Calculated properties

| crystal | space group | case | functional | remark | result |
|---|---|---|---|---|---|
| Ni6GeAs2 | P-62m, no. 189 | - | r²SCAN | - | E_f -0.24 eV per atom |
| LiLa3Mg2Ag3As6 | P31m, no. 157 | - | r²SCAN | - | ρ 5.84 g cm⁻³; decomposition energy (negative if stable) 23 meV per atom; cohesive energy (E_coh) 3.83 eV per atom; D(EF) 0.29 per eV per atom |
| Li5MgSbSe2 | Imm2, no. 44 | - | r²SCAN+rVV10 | - | ρ 3.10 g cm⁻³; decomposition energy (negative if stable) 47 meV per atom; cohesive energy (E_coh) 3.14 eV per atom |
| Ir3O7 | P-1, no. 2 | - | r²SCAN | - | shear elastic modulus 77 GPa; E 202 GPa |
| TaVSi | P-62m, no. 189 | - | r²SCAN | - | volume per atom 14.7 Å^3/atom |
| BaSrZrTi2O8 | C2, no. 5 | - | r²SCAN | - | E_f -3.44 eV per atom |
| Be2SnSiN4 | Pc, no. 7 | - | r²SCAN | - | calculated min. direct gap 3.46 eV |
| La2Pt2O7 | Fd-3m, no. 227 | (211) facet | GGA-PBEsol | - | work function 4.66 eV |
| Hg3Zn3Se4S2 | C2, no. 5 | - | r²SCAN+rVV10 | - | E_f -0.55 eV per atom |
| CuBe4O5 | P42/mmc, no. 131 | (102) facet | r²SCAN+U | - | specific surface energy 1.76 J m-2 |
| Na2BiCu4O8 | I4/mmm, no. 139 | - | r²SCAN | the magnetic order is undecided | magnetic moment 0.07 μB/atom |
| CoCu3Be8 | R3m | (10-11) surface | r²SCAN | - | specific surface energy 2.37 J m-2 |
| Mg3ZnO3(OH)F | P-3m1 | (0001) surface | HSE06, as a correction to r²SCAN+rVV10 | - | ionization potential from the HSE06 hybrid functional 9.91 eV; electron affinity χ of the lowest-energy surface calculated with HSE06 7.77 eV |
| Na8GaAl4HSi6BO26F | P1, no. 1 | - | derived from HSE06, and from the study of self-trapping (r²SCAN, with the carrier's self-interaction removed), with any spin-orbit correction | - | calculated band gap (including any spin-orbit correction) minus the self-trapped hole level depth 1.58 eV |
| RbHf2TaN4 | P-6m2, no. 187 | - | r²SCAN | - | ρ 10.68 g cm⁻³; decomposition energy (negative if stable) 58 meV per atom; cohesive energy (E_coh) 6.53 eV per atom |
| Ca4Rh3H12 | Im-3m, no. 229 | - | r²SCAN | - | magnetic moment 0.00 μB/atom |